DFT results

MgTiAu4 in P4/mmm was studied in DFT (PBEsol) (remark: without LO-TO splitting), where its highest zone-center phonon frequency equals 252 cm-1. Magnesium incorporated on the zinc sublattice (MgZn) (next to 1 S and 3 Se) in Cd2Zn3SSe4 in C2 (1 out of 9) was studied in PET-OMAD-S (machine-learned potential), where its substitution energy equals -1.09 eV. Within vdW-DF-cx, the (101) surface of La2SbO2 in I4/mmm (11.5 Å film) (remark: doubtful: the cells may differ in a second way, such as a distortion that only some of them made, so their differences needn't come from the stated change) is found to have a density of states within about 0.2 eV of the Fermi level of 0.102 states/eV per atom. A neutral vacant carbon site (VC) (site 2 of 2) in K3ReC4N4O2 in P-1 (28-atom supercell, referenced to the pure elements) was studied in AM05 (remark: doubtful: it includes the strain energy of another functional's geometry), where its formation energy equals 1.45 eV. Within DFT (PBEsol), LaLuO3 (11-20) in P3m1 (7.5 Å slab) is found to have a surface energy of 1.12 J/m2. Within DFT (PBEsol), a neutral vacant indium site (VIn) (next to 4 In and 8 Sn) in In3Sn5 in Pmmm (32 atoms/cell) is found to have a mean outward shift of the defect site's first shell of neighbours of -0.095 Å and a largest shift of a host atom of 0.177 Å. Within hybrid DFT (HSE06), a neutral Br vacancy (3-fold site) in Cs3Li2Br5 in Imm2 (30-atom cell) is found to have a calculated widest gap near the Fermi level of 3.604 eV, a calculated gap between filled and empty levels of 0.850 eV, a net spin moment of the cell of 1 μB and a largest spin moment on one atom of 0.054 μB. Within hybrid DFT (HSE06), SrAgZn2In in Imm2 is found to have a density of states within about 0.2 eV of the Fermi level of 0.445 states/eV per atom. Within DFT (PBEsol), Ba6Ni5O15 in R32 is found to have a largest spin moment on one atom of 1.510 μB. MgSnFeF6 (100) in C2 (5.3 Å slab) was studied in AM05, where its net magnetic moment equals 0.44 μB/atom. Calcium incorporated on the potassium sublattice (CaK) in tetragonal KNbO3 (25% Ca-doped) was studied in DFT (PBEsol), where its lattice constant a equals 3.981 Å, its lattice constant c equals 3.989 Å, its mean distance from the doped site to its 12 nearest neighbours equals 2.775 Å and its change in volume per atom equals -1.330 %. Titanium incorporated on the calcium sublattice (TiCa) in CaZnPtGe2 in I-4m2 (1 out of 5) was studied in PET-OMAD-S (machine-learned potential), where its substitution energy equals 2.01 eV. Within DFT (PBEsol), Mn4Pt2CuAg in C222 (remark: not the ground state) is found to have an energy of mixing from Mn2PtCu and Mn2PtAg in the I-4m2 structure of 12.19 meV/atom, a Poisson's ratio (Hill average) of 0.322, a longitudinal speed of sound in a polycrystal of 4.465 km/s, a transverse speed of sound in a polycrystal of 2.289 km/s and an elastic Debye temperature of 316.1 K. Within hybrid DFT (HSE06), a neutral palladium-on-silver antisite defect (PdAg) (site 1 of 3) in Pd2Ag5 in C2/m (in the silver-rich limit, using a cell of 28 atoms) (remark: doubtful: it includes the strain energy of another functional's geometry) is found to have a formation energy of 0.14 eV. Within DFT (PBEsol), V substituting for Cu in Cu2HgSnTe4 in I-42m (1 in 8) (remark: doubtful: the moment doesn't fit the electron count, so bands are partly filled on this k-mesh) is found to have a net spin moment of the cell of 2.639 μB and a largest spin moment on one atom of 2.195 μB. LaFe2AsN in Cmcm was studied in DFT (PBEsol), where its volume equals 13.9 Å³/atom.